Computed values

With r2SCAN, we obtain for monoclinic AgK7O12Si4 [Pm] a volume of 16.2 Å³/atom.